Simulation summary

Ra3CoO5 (I4/mcm) was studied in r2SCAN+U, where its density equals 8.10 g/cc.

Within r2SCAN+rVV10, Li2HfI6 (C2) is found to have a mean atomic volume of 34.4 Å³ per atom.

Within r²SCAN, MoNiB (Pnma) is found to have a density of 8.98 g/cc, an E_hull (compound itself excluded from the hull) of 15 meV per atom, an atomization energy per atom of 5.90 eV atom⁻¹ and a N(EF) of 0.59 per eV per atom.

Within r2SCAN+U, CaLaFeO4 (Aem2) is found to have a net spin moment of 0.00 Bohr magnetons per atom.

beta-HfNBr(0001) surface was studied in r2SCAN+D4, where its surface energy σ equals 0.09 J/m^2.

Within r2SCAN+U, BiCoO3 (Pbcm) is found to have a heat of formation of -1.26 eV atom⁻¹.

RbLuInF7 (P63) was studied in r²SCAN, where its density equals 5.27 g/cc, its E_hull (compound itself excluded from the hull) equals 52 meV per atom and its atomization energy per atom equals 4.84 eV atom⁻¹.

Within r2SCAN+U, LiFe(SO4)F2 (P-1) is found to have a site magnetic moment (max.) of 4.07 Bohr magnetons, a μ_0M_s of 0.00 T and an energetic preference for ferromagnetism over the lowest-lying alternative ordering of -45 meV per magnetic atom.

TlLuHgSe3 (P-1) was studied in HSE, where its calculated minimum direct energy gap equals 2.31 eV.

Within r²SCAN, Na5VO4(SO4) (Pmn21) is found to have a net spin moment of 0.00 Bohr magnetons per atom.

Within r2SCAN+rVV10, CsAgC2 (P42/mmc) is found to have a mean atomic volume of 28.9 Å³ per atom.

Within r²SCAN, Zr5GaGe3 (P63/mcm) is found to have a heat of formation of -0.83 eV atom⁻¹.

Within GGA-PBE, Rb2PbBr6 (Fm-3m) is found to have a mean atomic volume of 38.1 Å³ per atom.

CuNi4O5 (I4/m) was studied in r2SCAN+U, where its net spin moment equals 0.00 Bohr magnetons per atom.

Within GGA-PBE, PrB6 (Pm-3m) (remark: 4f moments left out) is found to have a net spin moment of 0.00 Bohr magnetons per atom.

MgAg2Ga (Fm-3m) was studied in GGA-PBE, where its heat of formation equals -0.15 eV atom⁻¹.